Computed values

Compound & System & Method & Result \\
\hline
non-polar orthorhombic (Pbcn) HfO2 with Al on 6.25% of the cation sites and Nb on 6.25% of the cation sites & clamped to the polar phase's (001) plane at -2% biaxial strain, in its own lowest orientation, one quasi-random Hf28Al2Nb2O64 cell & r²SCAN+rVV10 & effective coordination number of Al 5.8; mean bond length of Al 1.949 Å; effective coordination number of Hf 5.8; mean bond length of Hf 2.075 Å; effective coordination number of Nb 5.6; mean bond length of Nb 1.979 Å \\
zinc blende Al0.75Sc0.25N with C on 4.17% of the anion sites and O on 4.17% of the anion sites & stress-free, one quasi-random Al36Sc12C2N44O2 cell & r²SCAN+rVV10 & effective coordination number of Al 4.0; mean bond length of Al 1.911 Å; effective coordination number of Sc 4.0; mean bond length of Sc 2.065 Å; effective coordination number of N 3.9; mean bond length of N 1.935 Å \\
zb-AlN:Sr,Si with Sr on 8.33% and Si on 8.33% of cation sites & stress-free, one quasi-random Al40Sr4Si4N48 cell & r²SCAN+rVV10 & effective coordination number of Al 3.9; mean bond length of Al 1.899 Å; effective coordination number of Si 3.9; mean bond length of Si 1.786 Å; effective coordination number of Sr 4.0; mean bond length of Sr 2.340 Å \\
Al-P co-doped Pbcn HfO2 (3.12 cat.% Al, 3.12 cat.% P) & stress-free, one quasi-random Hf30AlPO64 cell & r²SCAN+rVV10 & effective coordination number of Al 5.9; mean bond length of Al 1.941 Å; effective coordination number of Hf 5.8; mean bond length of Hf 2.077 Å; effective coordination number of P 5.7; mean bond length of P 1.745 Å \\